{"formula": "elemental silicon", "case": "antimony–carbon defect pair (Sb(Si)–C(i)), charge 0, spin 1/2, about Cs symmetry, nucleus: Si with 3 Si at 2.35 to 2.37 Å and 1 Sb at 2.66 Å, 5.86 Å from the atom with the most spin", "xc": "PBEsol on HSE06 geometries", "remark": "the isotropic part lacks core polarization", "isotropic hyperfine constant a(²⁹Si) [MHz]": -76.0, "axial spin-dipolar term b of the ²⁹Si A-tensor (A∥ = a_iso + 2b) [MHz]": -8.98}
{"formula": "ZrO2", "sg": "P42/nmc", "case": "interstitial Al", "xc": "r²SCAN with HSE06 band edges + a polaron self-interaction correction", "remark": "a lower state may be missing; a charge may not be stable; such peaks were too low in GaN", "vertical emission energy for radiative hole capture by the +2 state [eV]": 3.84}
{"formula": "dried amorphous SiO2 substrate with exposed, strained silicon sites and 1.4 × 10¹⁴ free OH groups per cm²", "case": "surface Si atom (bonded to 3 O, and to C of the adsorbate; 1.4 Å below the adsorbate-free surface's top heavy atom) beside reacted GaEt3 (split into C4H10Ga (on O) and C2H5 (on Si)), 0.69 nm⁻² coverage", "xc": "PBEsol ΔSCF on r²SCAN+rVV10 geometries", "remark": "its lab check passed, but had no case like this; one small patch, and a learned potential made the glass; the surface is metastable, as it has a lower form; other products may be lower", "Si 2p3/2 core-electron binding energy (CEBE) from the adsorbate-free substrate's vacuum level on a scale anchored to one measured line [eV]": 108.00, "Si 2p3/2 core-level shift with respect to the substrate line [eV]": -0.57}
{"formula": "the gas-phase dissociation Co(SiH3)⁺ → Co⁺ + SiH3", "xc": "ωB97M-V//ωB97X-D3(BJ)", "remark": "not checked against measurements", "D(0 K) [eV]": 2.22}